Al₂₃La₄Ni₆ (C2/m, No. 12) was studied in r²SCAN, where its ρ × λ (worst axis) equals 50.7 ×10⁻¹⁶ Ω m².

AgPd₃Pt₆ (P3̄m1, No. 164) was studied in r²SCAN, where its ρ × λ (worst axis) equals 14.7 ×10⁻¹⁶ Ω m² and its transport spin polarization P_t equals 3 %.